When the bound He–vacancy pair, with the vacancy on the Si site, in VSi2 [P6_222, no. 180] is calculated with RPBE on rescaled r²SCAN geometries (remark: not checked against measurements), the log10 of the vacancy concentration per host atom required to trap 50% of the He at 100 °C is -42.7, the log10 of the vacancy concentration per host atom required to trap 50% of the He at 400 °C is -23.8 and the log10 of the vacancy concentration per host atom required to trap 50% of the He at 800 °C is -14.9.
We ran DFT-r2SCAN on the bound He–vacancy pair, with the vacancy on the Al site, in IrAl [Pm-3m, no. 221] (remark: not checked against measurements; the real crystal is probably full of vacancies, unlike this ideal one) and found that its log10 of the vacancy concentration per host atom required to trap 50% of the He at 100 °C is -57.6, its log10 of the vacancy concentration per host atom required to trap 50% of the He at 400 °C is -31.8 and its log10 of the vacancy concentration per host atom required to trap 50% of the He at 800 °C is -19.8.
When He trapped at a vacancy of Al in NbAl3 [I4/mmm] (the lowest of the inequivalent Al sites) is calculated with PBEsol on rescaled r²SCAN geometries (remark: not checked against measurements), the log10 of the vacancy concentration per host atom required to trap 50% of the He at 100 °C is -30.6, the log10 of the vacancy concentration per host atom required to trap 50% of the He at 400 °C is -17.3 and the log10 of the vacancy concentration per host atom required to trap 50% of the He at 800 °C is -11.2.